Simulation summary

r²SCAN and HSE06 gives double perovskite LiSm2IrO6 an ω_LO,max of 711 cm-1. r²SCAN+U and HSE06 predicts that Sr2DyMoO6 (space group P21/c) has an ω_LO,max of 730 cm-1.